Y3Sc4N7 (space group Imm2), Si substituting for N (site 3 of 7), 1 in 14; HSE06; calculated energy separation between the highest filled and lowest empty states: 0.000 eV
β-SrAl2O4 (space group P6_3, #173), P_O (site 2 of 4), 1/24 substitution; HSE06; calculated energy separation between the highest filled and lowest empty states: 2.229 eV; total spin moment per cell: 1 μ_B; largest on-site spin moment: 0.422 μ_B
Ag2CdGeSe2Te2 (space group C2, #5), Mg_Ag, 1/8 substitution; r2SCAN; calculated energy separation between the highest filled and lowest empty states: 0.000 eV
ordered SnGe1.5Si0.5N4 (space group Imm2, #44), V_Sn⁰, cell size N_atoms = 28; BEEF-vdW; calculated energy separation between the highest filled and lowest empty states: 0.000 eV
In2GaAl3As6 (space group P3m1, #156), As_i⁰, cell size N_atoms = 36; LDA; calculated energy separation between the highest filled and lowest empty states: 0.000 eV
FeSi-type RuSi, Ta_Ru, 1/16 substitution; r²SCAN+rVV10; calculated energy separation between the highest filled and lowest empty states: 0.000 eV
In4P2AsSb (space group Cm), Se substituting for As (site 2 of 2), 1 in 4; r²SCAN+D3(BJ); calculated energy separation between the highest filled and lowest empty states: 0.000 eV
FrRbCu2Te2 (space group Cm, #8), Mn_Cu (site 1 of 2), 1/12 substitution; PBEsol (remark: doubtful: the moment doesn't fit the electron count, so bands are partly filled on this k-mesh); calculated energy separation between the highest filled and lowest empty states: 0.000 eV
delafossite LaCuO2, Eu_La, 1/8 substitution; HSE06; calculated energy separation between the highest filled and lowest empty states: 2.392 eV; total spin moment per cell: 6 μ_B; largest on-site spin moment: 5.999 μ_B
Ga7NP3As3 (space group Cm, #8); HSE06; calculated energy separation between the highest filled and lowest empty states: 0.055 eV
Te2Br (space group Pnma, #62); rVV10; calculated energy separation between the highest filled and lowest empty states: 0.000 eV
Ga7P3AsSb3 (space group P1, #1); HSE06; calculated energy separation between the highest filled and lowest empty states: 0.078 eV
cubic InN, As_In, 1/16 substitution; HSE06; calculated energy separation between the highest filled and lowest empty states: 0.000 eV
hexagonal InGaO3 (space group P63/mmc), Ru substituting for Ga, 1 in 6; r2SCAN (remark: doubtful: the run may have ended in a false, metastable or unconverged electronic or spin state); calculated energy separation between the highest filled and lowest empty states: 0.000 eV
BaCa3Pd (space group I4mm), neutral Ca vacancy (5-fold site), 25-atom cell; HSE06; calculated energy separation between the highest filled and lowest empty states: 0.000 eV
ordered Sn0.3125Ge0.3125Si0.375 (space group P1, #1), Sn_Ge⁰ (site 1 of 5), cell size N_atoms = 32; HSE06; calculated energy separation between the highest filled and lowest empty states: 0.144 eV